Compound & Case & Theory & Remark & Result \\
\hline
bilayer of GaSe-type Ga2SSe (S-Ga-Ga-Se from the bottom) on PtSe2 in AbC AccA stacking & site letters run upward, cations lowercase and anions uppercase, layers constrained to equal in-plane lattice constants & DFT (LDA) & not checked against measurements & interlayer gap Δz between the interfacial atomic planes 2.883 angstrom; dipole potential step (upper vacuum relative to lower vacuum) 406.7 mV; frequency of the shearing vibration between rigid layers 17.4 cm^-1; rigid-layer breathing mode frequency 25.9 cm^-1 \\
bilayer of MoSiGeN4 (N-Ge-N-Mo-N-Si-N from the bottom) on MoSiGeN4 (N-Si-N-Mo-N-Ge-N from the bottom) in AbBcBbA BaAcAaB stacking & atomic planes listed from the bottom, A/B/C for anions and a/b/c for cations & DFT (LDA) & not checked against measurements & interlayer gap Δz between the interfacial atomic planes 2.762 angstrom; frequency of the shearing vibration between rigid layers 22.1 cm^-1; rigid-layer breathing mode frequency 30.3 cm^-1 \\
bilayer of α-In2Se3-type Al2Se3 (fourfold side up) on α-In2Se3-type Al2Se3 (fourfold side down) in AbBcA BcAaB stacking & atomic planes listed from the bottom, A/B/C for anions and a/b/c for cations & DFT (LDA) & not checked against measurements & interlayer gap Δz between the interfacial atomic planes 3.090 angstrom; frequency of the shearing vibration between rigid layers 15.1 cm^-1; rigid-layer breathing mode frequency 25.6 cm^-1 \\
bilayer of MoSiGeN4 (N-Si-N-Mo-N-Ge-N from the bottom) on WSi2N4 in AbBcBbA BcCaCcB stacking & site letters run upward, cations lowercase and anions uppercase, layers constrained to equal in-plane lattice constants & DFT (LDA) & not checked against measurements & interlayer gap Δz between the interfacial atomic planes 2.991 angstrom; dipole potential step (upper vacuum relative to lower vacuum) -410.5 mV; frequency of the shearing vibration between rigid layers 15.2 cm^-1; rigid-layer breathing mode frequency 24.7 cm^-1 \\